Calculated properties

Crystal & Space group & Theory & Average DOS within approximately ±0.4 eV of the Fermi level [states/eV per atom] \\
\hline
V6Cr5Ga & Immm & DFT-HSE06 & 0.640 \\